First-principles data

Within DFT (PBE), Al2Sn (space group Fm-3m) is found to have a mean Fermi velocity ⟨vF⟩ of 7.895 10⁵ m/s.
Within DFT (r2SCAN), WNb (space group Pm-3m) (remark: without LO-TO splitting) is found to have an ω_max(Γ) of 233 cm-1.